{"formula": "ordered MoS1.25Se0.75", "sg": "P3m1", "case": "neutral molybdenum vacancy defect (site 4 of 4), simulation box of 36 atoms", "xc": "TASK", "computed E_gap (HOMO-LUMO) [eV]": 0.000}
{"formula": "TiSn3S8", "sg": "P-3m1", "case": "nitrogen-on-sulfur substitution (site 3 of 4), 1 of 24 replaced", "xc": "rev-vdW-DF2", "computed E_gap (HOMO-LUMO) [eV]": 0.072}
{"formula": "La3FeAl2O9", "sg": "P-3m1", "xc": "PBE0", "computed E_gap (HOMO-LUMO) [eV]": 4.376, "maximum local spin moment [Bohr magnetons]": 4.128}
{"formula": "NaHgPbSb", "sg": "F-43m", "case": "bismuth-on-lead substitution, 12.5% Bi doping", "xc": "vdW-DF3-opt2", "computed E_gap (HOMO-LUMO) [eV]": 0.000}